Within rev-vdW-DF2, the reaction Ru(acac)2(CO)* → Ru(acac)(CO)* + acac* on Ru(10-11) (acac: acetylacetonate) (remark: this method puts whole depositions too far uphill) is found to have a reaction energy (each species adsorbed separately) of -0.79 eV.
Within rev-vdW-DF2, MoO(OH)* + H* → MoO* + H2O* on Mo(111) (remark: this method puts whole depositions too far uphill) is found to have a reaction energy (each species adsorbed separately) of 1.44 eV.